When N on O's site next to interstitial H in β-Ga2O3 [C2/m] (charge +1, spin 1/2, on the O site with 3 Ga at a mean 1.87 Å, about C1 symmetry, nucleus: Ga with 5 O at 1.95 to 2.11 Å and 1 N at 1.96 Å, 1.96 Å from the atom with the most spin) is calculated with HSE (remark: this charge is never the stable one; the sign means little, as η is near 1), the ⁶⁹Ga nuclear quadrupole coupling eQV_zz/h is -21.5 MHz and the asymmetry parameter of the electric-field-gradient (EFG) tensor is 0.90. When As on N's site next to a vacancy of N in wurtzite GaN [P63mc] (charge 0, spin 1/2, about Cs symmetry, nucleus: Ga with 4 N at 1.94 to 1.95 Å, 3.2 Å from the atom with the most spin, mean of 2 alike) is calculated with PBEsol on HSE06 geometries, the ⁶⁹Ga nuclear quadrupole coupling eQV_zz/h is -2.67 MHz and the spin density integrated over the atom's Voronoi cell is 0.007 electrons. When Si on Ga's site next to interstitial F in InGaZnO4 [P2/m] (Ga and Zn ordered in rows, charge +1, spin 1/2, about C1 symmetry, nucleus: Ga with 4 O at 1.82 to 1.86 Å, 1.82 Å from the atom with the most spin) is calculated with DD-PBE0 on HSE06 geometries (remark: a lower, rearranged state exists), the ⁶⁹Ga nuclear quadrupole coupling eQV_zz/h is -16.7 MHz and the spin density integrated over the atom's Voronoi cell is -0.009 electrons.